Q: What does PBEsol ΔSCF on r²SCAN+rVV10 geometries give for a Hf atom (bonded to 3 N and 5 C, and to O and F of the surface) of intact adsorbed HfCp(NMe2)3 on fluorinated monoclinic HfO2(001) with 7.6 × 10¹⁴ bridging F atoms/cm² (adsorption density 0.95 nm⁻²) (remark: its lab check passed, but had no case like this; one of several forms of this termination; the surface is metastable, as it has a lower form; its calibration, in a metal, may not carry over; less sure for a transition metal in a compound)?
A: The Hf 4f7/2 binding energy (referenced to the vacuum level of the adsorbate-free surface, calibrated to one measured line) is 21.71 eV.